We ran ωB97M-V/SMD//B3LYP-D4 with no outer waters on [Sc(C2H4NO2)2(H2O)3]⁺(aq) (capped octahedral, singlet, ligand bound by 2 amine N and 2 carboxyl O; ligand, in any protonation state: glycinate) and found that its net atomic charge of scandium from intrinsic atomic orbitals is 1.43 e, its mean intrinsic atomic orbital charge per glycinate ligand is -0.48 e, its ⟨q_IAO⟩ of the H₂O ligands is 0.18 e and its intrinsic atomic orbital (IAO) charge of the most positive hydrogen is 0.440 e.